## P substituting for Al at the Σ5 (310)[001] symmetric tilt grain boundary in L12 Al3Sc, 0.95 solute atoms per nm²
GGA-PBEsol results
remark: not checked against measurements
E_seg at the most stable site vs. the same site type in bulk Al3Sc (negative if bound): -1.00 eV